{"formula": "trigonal AlK₂F₆", "sg": "P3̄m1", "xc": "WC", "density of states within about 0.2 eV of the Fermi level [states/eV per atom]": 1.436}
{"formula": "trigonal Al₄CuAg₂Ir", "sg": "P3m1", "case": "(0001) biaxial strain, ε = +0.5%", "xc": "PBEsol", "density of states within about 0.2 eV of the Fermi level [states/eV per atom]": 0.229, "energy relative to the unstrained cell [meV/atom]": 0.481, "mean in-plane stress, positive in tension [GPa]": 1.217}
{"formula": "delta-TiH₂", "sg": "Fm3̄m", "case": "-1% uniaxial deformation along [110]", "xc": "r2SCAN", "density of states within about 0.2 eV of the Fermi level [states/eV per atom]": 0.386, "mean Fermi velocity [10⁵ m/s]": 2.383, "energy relative to the unstrained cell [meV/atom]": -3.132, "uniaxial stress, positive in tension [GPa]": 0.952}
{"formula": "trigonal ZrSn₂S₄Te₂", "sg": "P3̄m1", "xc": "HSEsol", "density of states within about 0.2 eV of the Fermi level [states/eV per atom]": 0.188}
{"formula": "CaAg2Sn2", "sg": "I4/mmm", "xc": "LDA", "density of states within about 0.2 eV of the Fermi level [states/eV per atom]": 0.356}
{"formula": "tetragonal Pd₂RhFe₅", "sg": "I4/mmm", "xc": "r2SCAN", "density of states within about 0.2 eV of the Fermi level [states/eV per atom]": 0.860, "spin polarisation near the Fermi level [%]": -67.66, "largest spin moment on one atom [μB]": 3.072}
{"formula": "Tm2PdPtBi2", "sg": "P-4m2", "case": "on the lattice of Tm2PdPtSb2", "xc": "PBEsol", "remark": "doubtful: the average over energy may be far from the value at the Fermi level itself, and can even change the other way", "density of states within about 0.2 eV of the Fermi level [states/eV per atom]": 3.236}
{"formula": "SnTe2", "sg": "P63mc", "xc": "LDA", "remark": "doubtful", "density of states within about 0.2 eV of the Fermi level [states/eV per atom]": 0.476}
{"formula": "monoclinic ZnCa₂Sb₂", "sg": "C2/m", "xc": "rVV10", "density of states within about 0.2 eV of the Fermi level [states/eV per atom]": 0.160}
{"formula": "tetragonal Al₄NiCoRu₂", "sg": "P4mm", "xc": "HSE06", "density of states within about 0.2 eV of the Fermi level [states/eV per atom]": 0.268}
{"formula": "orthorhombic MoTiTa₂Si₄", "sg": "Pmm2", "case": "+0.5% uniaxial deformation along [010]", "xc": "r2SCAN", "density of states within about 0.2 eV of the Fermi level [states/eV per atom]": 0.394, "energy relative to the unstrained cell [meV/atom]": 0.287, "uniaxial stress, positive in tension [GPa]": 1.042}
{"formula": "orthorhombic Np₂KSe₆", "sg": "Immm", "xc": "LDA", "density of states within about 0.2 eV of the Fermi level [states/eV per atom]": 1.900, "spin polarisation near the Fermi level [%]": 94.97, "largest spin moment on one atom [μB]": 3.065}
{"formula": "B11 TiAu", "sg": "P4/nmm", "case": "+2% biaxial strain in the (001) plane", "xc": "rSCAN", "density of states within about 0.2 eV of the Fermi level [states/eV per atom]": 0.527, "mean Fermi velocity [10⁵ m/s]": 3.984, "energy relative to the unstrained cell [meV/atom]": 7.349, "mean in-plane stress, positive in tension [GPa]": 3.678}
{"formula": "HgVF6", "sg": "R-3", "xc": "PBEsol", "density of states within about 0.2 eV of the Fermi level [states/eV per atom]": 0.715, "spin polarisation near the Fermi level [%]": 99.73, "largest spin moment on one atom [μB]": 0.892}
{"formula": "PtPd2Cu6", "sg": "C2/m", "xc": "HSE06", "density of states within about 0.2 eV of the Fermi level [states/eV per atom]": 0.220}
{"formula": "Zr2Ta3NbN2", "sg": "P4mm", "xc": "N12", "density of states within about 0.2 eV of the Fermi level [states/eV per atom]": 0.642}
{"formula": "tetragonal Pd₅Ti₃", "sg": "P4/mmm", "xc": "BEEF-vdW", "density of states within about 0.2 eV of the Fermi level [states/eV per atom]": 0.803, "shear modulus (Hill average) [GPa]": 42.10, "Young's modulus (Hill average) [GPa]": 115.5, "elastic constant C11 [GPa]": 177.8, "elastic constant C12 [GPa]": 158.7, "elastic constant C13 [GPa]": 112.5}
{"formula": "orthorhombic Cu₃Rh₅", "sg": "Cmmm", "xc": "r2SCAN", "density of states within about 0.2 eV of the Fermi level [states/eV per atom]": 1.247, "shear modulus (Hill average) [GPa]": 87.39, "Young's modulus (Hill average) [GPa]": 232.3, "Poisson's ratio (Hill average)": 0.329, "longitudinal speed of sound in a polycrystal [km/s]": 5.534, "transverse speed of sound in a polycrystal [km/s]": 2.792}
{"formula": "rhombohedral Zn₄SnSSe₄", "sg": "R3m", "xc": "LDA", "density of states within about 0.2 eV of the Fermi level [states/eV per atom]": 0.117}
{"formula": "tetragonal Mo2B", "sg": "I4/mcm", "xc": "LDA", "density of states within about 0.2 eV of the Fermi level [states/eV per atom]": 0.720}
{"formula": "orthorhombic CuPd₂Zr₃", "sg": "Cmmm", "xc": "vdW-DF3-opt2", "density of states within about 0.2 eV of the Fermi level [states/eV per atom]": 1.089}
{"formula": "trigonal Ni₂CoNb₃Si₃", "sg": "P3m1", "xc": "BLYP", "remark": "doubtful: the average over energy may be far from the value at the Fermi level itself, and can even change the other way", "density of states within about 0.2 eV of the Fermi level [states/eV per atom]": 0.522}
{"formula": "tetragonal MoNb₅Si₂", "sg": "P4̄m2", "xc": "PBEsol", "density of states within about 0.2 eV of the Fermi level [states/eV per atom]": 0.976}
{"formula": "rhombohedral CuLaO₃", "sg": "R3̄c", "case": "(0001) biaxial strain, ε = -1%", "xc": "r2SCAN", "density of states within about 0.2 eV of the Fermi level [states/eV per atom]": 0.242, "energy relative to the unstrained cell [meV/atom]": 2.210, "mean in-plane stress, positive in tension [GPa]": -2.881}